DFT results

## Fe3B4 (iron boride) in Immm, (010)-oriented surface, film 7.4 angstroms in thickness
GAM results
remark: doubtful
work function Φ: 5.0 eV

## IrCoGe4 (iridium cobalt germanide) in P4/mmm, (101)-oriented surface, film 13.3 angstroms in thickness
r²SCAN+rVV10 results
work function Φ: 4.8 eV

## Au5Zn2Ga2, (001) film, about 10 Å thick (on the ordered crystal's own axes)
BEEF-vdW results
work function Φ: 4.5 eV

## BaAg2Al intermetallic in R-3m, (10-10)-oriented surface, film 7.9 angstroms in thickness
HSE06 results
work function Φ: 3.4 eV

## (11-20) Nb2CSb surface in R-3m, film 8.2 angstroms in thickness
PBEsol results
work function Φ: 4.1 eV

## Sc2RuZn4 intermetallic in P4/nmm, (100)-oriented surface, film 10.0 angstroms in thickness
PBEsol results
work function Φ: 4.1 eV

## Au4Zn intermetallic in R-3m, (0001)-oriented surface, film 11.4 angstroms in thickness
PBEsol results
remark: doubtful
work function Φ: 5.3 eV

## (110) Heusler MgPd2Sb surface, film 11.4 angstroms in thickness
WC results
work function Φ: 4.3 eV

## (110) ordered Hf0.2Ti0.8C surface in I4/mmm, film 4.4 angstroms in thickness
r2SCAN results
work function Φ: 3.6 eV

## (10-10) ordered W0.625Mo0.375 surface in R32, film 8.2 angstroms in thickness
HSE06 results
work function Φ: 4.5 eV

## VW4Si3 (vanadium tungsten silicide) in I4/mcm, (100)-oriented surface, film 9.6 angstroms in thickness
MS-PBEl results
work function Φ: 4.6 eV

## Y4Ga2O in I4/mmm, (100) surface, 6.7 Å film
r2SCAN results
work function Φ: 2.8 eV

## YCoAl2, (001) film, about 14 Å thick, with Ga for the outermost Al
HSE06 results
work function Φ: 4.1 eV

## (100) BaPt2GeBi surface in P2_1/m, film 14.3 angstroms in thickness
HISS results
work function Φ: 3.7 eV

## (100) Au3SbBi2 surface in Cmcm, film 6.8 angstroms in thickness
HSE06 results
work function Φ: 4.2 eV

## BaPd2Ga intermetallic in P6_3/mmc, (10-10)-oriented surface, film 11.4 angstroms in thickness
r²SCAN+SOC results
work function Φ: 3.1 eV